Computed values

Sr3P2N3 (Cmce); DFT (r2SCAN); ρ_calc 4.07 g/cc; energy relative to competing phases 97 meV atom⁻¹; E_coh per atom 4.44 eV atom⁻¹
NaScBe4P4 (P-3m1); DFT (r2SCAN); ρ_calc 2.50 g/cc; energy relative to competing phases -26 meV atom⁻¹; E_coh per atom 4.09 eV atom⁻¹